DFT results

a freestanding (101)-oriented tetragonal ZrO₂ (P42/nmc) thin film with a thickness of 6 cation layers (indexed on a 3.6 × 3.6 × 5.2 Å cell, with 2 H2O taken up on each face, doped with 1 Ti for Zr per 45 Å² cell, dopants in the second cation layer) was studied in PBEsol on r2SCAN+rVV10 geometries (remark: not checked against measurements), where its dissolution energy of rutile TiO₂ with displaced host cations forming monoclinic ZrO₂ equals -0.073 eV per Ti.